Computed values

Crystal & Space group & expt. & Functional & Remark & Result \\
\hline
NiH & Fm-3m & - & PBEsol & - & mean Fermi velocity 4.319 10⁵ m/s \\
monoclinic GaAlSb$_2$ & Cm & - & r2SCAN & doubtful & mean Fermi velocity 10.12 10⁵ m/s \\
trigonal NbMo$_2$ & P-3m1 & - & WC & doubtful & mean Fermi velocity 7.394 10⁵ m/s \\
NaCl-type TbN & - & ordered moment 7 μB (rock salt, for Tb) & WC & - & mean Fermi velocity 0.753 10⁵ m/s; largest spin moment on one atom 5.994 μB \\
InAlNSb & P3m1 & - & PBE & doubtful & mean Fermi velocity 4.044 10⁵ m/s \\
hcp Co & - & - & r2SCAN & doubtful & mean Fermi velocity 3.685 10⁵ m/s \\
trigonal TaW$_2$ & P-3m1 & - & r2SCAN & doubtful & mean Fermi velocity 7.198 10⁵ m/s \\
L11 NiCu & R-3m & - & PBEsol & - & mean Fermi velocity 3.545 10⁵ m/s; largest spin moment on one atom 0.165 μB \\
hexagonal close-packed Pd & - & - & PBEsol & doubtful & mean Fermi velocity 2.483 10⁵ m/s \\
L12 MnNi3 & Pm-3m & - & LDA & doubtful & mean Fermi velocity 2.421 10⁵ m/s \\
rhombohedral AgAl & R-3m & - & PW91 & doubtful & mean Fermi velocity 8.612 10⁵ m/s \\
rhombohedral PbCdTe$_2$ & R-3m & - & LDA & - & mean Fermi velocity 5.648 10⁵ m/s \\
tetragonal InBi & P4/nmm & - & PBEsol & doubtful & mean Fermi velocity 6.577 10⁵ m/s \\
cubic CeCuBi & F-43m & - & PBE+D4 & - & mean Fermi velocity 1.044 10⁵ m/s; largest spin moment on one atom 0.848 μB \\
orthorhombic TaNbCTe & Imm2 & - & vdW-DF-cx & - & mean Fermi velocity 3.594 10⁵ m/s \\
orthorhombic NiCu$_2$ & Immm & - & LDA & - & mean Fermi velocity 4.898 10⁵ m/s \\
Ba2GeSi & Amm2 & - & PBEsol & doubtful & mean Fermi velocity 3.008 10⁵ m/s \\
rhombohedral In$_2$NAs & R3m & - & PBEsol & doubtful & mean Fermi velocity 3.865 10⁵ m/s \\
orthorhombic TiSi & Cmmm & - & PBE & doubtful & mean Fermi velocity 4.554 10⁵ m/s \\
YSn3 & Pm-3m & - & PBEsol & - & mean Fermi velocity 7.771 10⁵ m/s \\
L12 Au$_3$Cu & - & - & LDA & - & mean Fermi velocity 8.248 10⁵ m/s \\
Ti2ZnSi & Pmmm & - & LDA & doubtful & mean Fermi velocity 3.014 10⁵ m/s \\
tetragonal Ru$_2$GeSi & P4/mmm & - & WC & doubtful & mean Fermi velocity 7.826 10⁵ m/s \\
cubic YTh$_3$ & Pm-3m & - & PBEsol & doubtful & mean Fermi velocity 3.333 10⁵ m/s \\